Simulation summary

When one impact of a neutral 25 eV Ar atom on bare Si0.5Ge0.5(100)-p(2×2) with asymmetric dimers (incident along the normal, aimed at a point 0.1 Å from the middle of the widest gap between the top atoms, on a line that passes 0.51 Å from Ge 2.9 Å below the top and 1.52 Å from Ge 4.3 Å below the top, slab at 0 K, at the moment of the greatest force on the projectile) is calculated with r2SCAN molecular dynamics (remark: one trajectory, not a mean), the force felt by the impacting particle is 31.2 eV/Å, the projectile distance to the closest germanium atom is 1.64 Å, the height of the topmost host atom minus that of the projectile is 1.58 Å and the kinetic energy (KE) of the impinging particle is 5.19 eV.
We ran r2SCAN molecular dynamics on one impact of a neutral 25 eV He atom on clean W(100) (incident along the normal, on a line that passes 1.65 Å from W at the top and 1.80 Å from W at the top, slab at 0 K, at the moment of the greatest force on the projectile) (remark: one trajectory, not a mean) and found that its force felt by the impacting particle is 77.4 eV/Å, its projectile distance to the closest tungsten atom is 1.05 Å, its height of the topmost host atom minus that of the projectile is 0.65 Å and its kinetic energy (KE) of the impinging particle is 3.08 eV.
When one impact of a neutral 6.8 eV Xe atom on clean Pt(111) (target at 0 K, bombarded at 45° to the normal, line of incidence 0.92 and 1.05 Å from two Pt atoms in the top surface plane, when the incident particle experiences the largest force) is calculated with r2SCAN molecular dynamics (remark: one trajectory, not a mean), the force felt by the impacting particle is 14.1 eV/Å, the projectile distance to the closest platinum atom is 2.12 Å, the height of the topmost host atom minus that of the projectile is -1.95 Å and the kinetic energy (KE) of the impinging particle is 2.40 eV.
We ran r2SCAN molecular dynamics on one impact of a neutral 15 eV Ar atom on fluorinated m-HfO2(-111) slab with F coverage of 18.3 nm⁻² (incident along the normal, aimed at a point 0.1 Å from the middle of the widest gap between the top atoms, on a line that passes 1.73 Å from F 1.0 Å above the top and 1.85 Å from F 0.3 Å above the top, slab at 0 K, at the moment of the greatest force on the projectile) (remark: one trajectory, not a mean) and found that its force felt by the impacting particle is 34.9 eV/Å, its projectile distance to the closest hafnium atom is 1.79 Å and its height of the topmost host atom minus that of the projectile is -1.20 Å.
We ran r2SCAN molecular dynamics on one impact of a neutral 25 eV Cl atom on bare Si(100) p(2x2) slab with tilted dimers (incident perpendicular to a 0 K slab, targeted 0.1 Å from the uppermost Si atom, undeflected path passing 0.10 Å from a top Si atom and 1.82 Å from one 1.4 Å below the top, at the instant of peak force on the projectile) (remark: one trajectory, not a mean) and found that its force felt by the impacting particle is 67.1 eV/Å, its projectile distance to the closest silicon atom is 1.39 Å, its height of the topmost host atom minus that of the projectile is -1.26 Å and its kinetic energy (KE) of the impinging particle is 8.41 eV.
We ran r2SCAN molecular dynamics on one impact of a neutral 25 eV H atom on ML MoS2 (incident along the normal, aimed at a point 0.1 Å from the highest Mo atom, on a line that passes 1.77 Å from S at the top and 1.80 Å from S at the top, slab at 0 K, at the moment of the greatest force on the projectile) (remark: one trajectory, not a mean) and found that its force felt by the impacting particle is 123.0 eV/Å, its projectile distance to the closest molybdenum atom is 0.80 Å, its height of the topmost host atom minus that of the projectile is 0.77 Å and its kinetic energy (KE) of the impinging particle is 0.45 eV.
When one impact of a neutral 25 eV Ar atom on free sheet of graphene (incident along the normal, on a line that passes 1.10 Å from C at the top and 1.11 Å from C at the top, slab at 0 K, at the moment of the greatest force on the projectile) is calculated with r2SCAN molecular dynamics (remark: one trajectory, not a mean), the force felt by the impacting particle is 25.6 eV/Å, the projectile distance to the closest carbon atom is 1.83 Å, the height of the topmost host atom minus that of the projectile is -1.17 Å and the kinetic energy (KE) of the impinging particle is 7.58 eV.
When one impact of a neutral 5 eV F atom on rearranged form of amorphous SiO2 with F (incident along the normal, aimed at a point 0.1 Å from the highest Si atom, on a line that passes 0.89 Å from F 0.8 Å above the top and 0.10 Å from Si 0.4 Å below the top, slab at 0 K, at the moment of the greatest force on the projectile) is calculated with r2SCAN molecular dynamics (remark: one trajectory, not a mean; a learned potential made the glass), the force felt by the impacting particle is 9.3 eV/Å, the projectile distance to the closest fluorine atom is 1.53 Å, the height of the topmost host atom minus that of the projectile is -1.95 Å and the kinetic energy (KE) of the impinging particle is 2.68 eV.